First-principles data

KPt₂ (space group Fd-3m, cubic), (110) facet by GGA-PBE -> surface formation energy 0.90 J/m^2